First-principles data

Crystal; Symmetry; System; Functional; Remark; Result
TlKCl2; P-3m1, #164; -; r2SCAN; -; bulk modulus 21 GPa
antifluorite potassium telluride; -; +3.6% shear, axes [001] and [110]; PBE; -; "energy relative to the unstrained cell 1.223 meV/atom; shear stress 0.234 GPa"
Mn3BN3; P4/mmm, #123; -; HSE03; -; net moment 1.70 μB/atom
AlGa2PAs2; P3m1, #156; -; r2SCAN+D3(BJ); -; calculated band gap 1.58 eV
Sn2CdMgSe4; Cmmm, #65; uniaxially strained by +1.6% along [001]; SevenNet-l3i5 (machine-learned potential); -; volume 25.1 Å³/atom
zirconium ditelluride; P-3m1, #164; -; r2SCAN+rVV10; -; volume 31.0 Å³/atom
Cd2ZnTe3; Cmc21; +1% biaxial strain in the (010) plane; PBE; -; mean electron mass 0.06 m_e
NiAs-type CuSn; -; uniaxial [0001] strain of +1%, laterally clamped; PET-MAD-S 1.6 (machine-learned potential); without LO-TO splitting; top optical phonon 212 cm-1